ilmenite-type NiMnO3 in R-3 was studied in r²SCAN+U, where its magnitude of e²qQ/h at the Mn site equals 6.45 MHz, its highest ν_NQR(Mn) equals 1.94 MHz, its oxygen electric field gradient (Vzz) equals -6.45 ×10²¹ V/m², its EFG asymmetry parameter η at the O site equals 0.09, its magnitude of e²qQ/h at the O site equals 3.99 MHz and its highest ν_NQR(O) equals 1.20 MHz. Within r²SCAN shifted to the HSE06 gap, Tl3MoO3F3 in R3, rhombohedral is found to have a threshold energy for direct absorption of 1 per micrometer of 4.20 eV, a calculated excess of the optical onset over the energy gap of 0.12 eV, a threshold energy for direct absorption of 10 per micrometer of 4.27 eV, an α at 589 nm (direct transitions only) of 0.00 per μm and an ideal solar cell efficiency η (thickness L = 0.5 μm, direct absorption) of 0.0 %. Within r²SCAN+U+rVV10, CdMnGeCl6 in P4_2nm, tetragonal is found to have a germanium electric field gradient (Vzz) of -1.37 ×10²¹ V/m², an EFG asymmetry parameter η at the Ge site of 0.32, a magnitude of e²qQ/h at the Ge site of 6.51 MHz and a highest ν_NQR(Ge) of 1.08 MHz. Within r²SCAN+U, MgTi2O4 in P1, triclinic is found to have a stiffness coefficient c44 of 83.4 GPa, a stiffness coefficient c55 of 79.5 GPa, a stiffness coefficient c66 of 24.2 GPa, a stiffness coefficient c14 of -0.3 GPa, a stiffness coefficient c15 of -0.2 GPa and a stiffness coefficient c16 of 1.9 GPa.